Within scalar-relativistic LDA, an isolated pair of neutral N and Kr atoms (lowest electronic state found, relative to the separate atoms) (remark: not checked against measurements) is found to have an interaction energy (0.4 Å apart) of 1022.3 eV, an interaction energy (0.45 Å apart) of 738.3 eV, an interaction energy (0.5 Å apart) of 546.7 eV, an interaction energy (0.6 Å apart) of 320.3 eV, an interaction energy (0.7 Å apart) of 196.7 eV and an interaction energy (0.8 Å apart) of 120.0 eV.
Within scalar-relativistic CCSD(T), an isolated pair of neutral La and Tl atoms (lowest electronic state found, relative to the separate atoms) (remark: not checked against measurements; lacks spin-orbit coupling, which matters here) is found to have an interaction energy (1.2 Å apart) of 159.1 eV, an interaction energy (1.3 Å apart) of 107.2 eV, an interaction energy (1.4 Å apart) of 73.55 eV, an interaction energy (1.5 Å apart) of 51.03 eV, an interaction energy (1.6 Å apart) of 35.57 eV and an interaction energy (1.8 Å apart) of 17.15 eV.
an isolated Kr⁰–Zr⁰ atom pair (ΔE = E_pair − ΣE_atom, lowest electronic state identified) was studied in scalar-relativistic MP2 (remark: not checked against measurements), where its interaction energy (1.4 Å apart) equals 42.57 eV, its interaction energy (1.5 Å apart) equals 29.42 eV, its interaction energy (1.6 Å apart) equals 20.44 eV, its interaction energy (1.8 Å apart) equals 9.869 eV, its interaction energy (2 Å apart) equals 4.656 eV and its interaction energy (2.2 Å apart) equals 2.300 eV.
an isolated Li⁰–Bi⁰ atom pair (ΔE = E_pair − ΣE_atom, lowest electronic state identified) was studied in scalar-relativistic Hartree-Fock (remark: not checked against measurements; lacks spin-orbit coupling, which matters here), where its interaction energy (0.7 Å apart) equals 167.0 eV, its interaction energy (0.8 Å apart) equals 106.2 eV, its interaction energy (0.9 Å apart) equals 68.63 eV, its interaction energy (1 Å apart) equals 45.48 eV, its interaction energy (1.1 Å apart) equals 30.96 eV and its interaction energy (1.2 Å apart) equals 21.66 eV.
an isolated Be⁰–Mg⁰ atom pair (ΔE = E_pair − ΣE_atom, lowest electronic state identified) was studied in scalar-relativistic r²SCAN (remark: not checked against measurements), where its interaction energy (0.25 Å apart) equals 783.1 eV, its interaction energy (0.3 Å apart) equals 559.3 eV, its interaction energy (0.35 Å apart) equals 414.0 eV, its interaction energy (0.4 Å apart) equals 307.9 eV, its interaction energy (0.45 Å apart) equals 230.3 eV and its interaction energy (0.5 Å apart) equals 173.5 eV.
an isolated As⁰–Ta⁰ atom pair (ΔE = E_pair − ΣE_atom, lowest electronic state identified) was studied in scalar-relativistic r²SCAN (remark: not checked against measurements; lacks spin-orbit coupling, which matters here), where its interaction energy (1.6 Å apart) equals 10.00 eV, its interaction energy (1.8 Å apart) equals 0.745 eV, its interaction energy (2 Å apart) equals -2.897 eV and its interaction energy (2.2 Å apart) equals -3.883 eV.
an isolated pair of neutral In and Ta atoms (lowest electronic state found, relative to the separate atoms) was studied in scalar-relativistic CCSD(T) (remark: not checked against measurements), where its interaction energy (0.45 Å apart) equals 5490.8 eV and its interaction energy (1 Å apart) equals 268.2 eV.
an isolated Cu⁰–Ir⁰ atom pair (ΔE = E_pair − ΣE_atom, lowest electronic state identified) was studied in scalar-relativistic ωB97M-V (remark: not checked against measurements), where its interaction energy (0.8 Å apart) equals 435.2 eV and its interaction energy (0.9 Å apart) equals 257.8 eV.